Y4GaSnO (Cmcm) was studied in r²SCAN, where its Ga local moment equals -0.04 μB.